DFT results

r2SCAN run on cubic perovskite YAlO3 (Pm-3m) finished: formation enthalpy = -3.59 eV/atom [observed: YAlO3 (perovskite, Pnma): formation enthalpy = -3.7589 eV/atom (298 K)]
revPBE+D3(BJ) run on BiSb5Se3Te6, 2D sheet, -0.75% uniaxial strain along a shortest lattice vector finished: conduction-band effective mass = 0.11 m_0
r2SCAN run on zinc-blende ZnS (F-43m) finished: Voigt–Reuss–Hill shear modulus = 36.63 GPa, polycrystalline Young's modulus (Hill) = 95.31 GPa, C11 = 109.3 GPa, C12 = 65.08 GPa, C44 = 51.35 GPa [observed: shear modulus = 31.8 GPa (β, polycrystal), Young's modulus = 75 GPa (zincblende), C11 = 102.9 GPa (sphalerite, single crystal), C12 = 62.7 GPa (zinc blende), C44 = 46.2 GPa (cubic ZnS structure)]
PBE run on Ni4Si2P (Pnma) finished: formation enthalpy = -0.38 eV/atom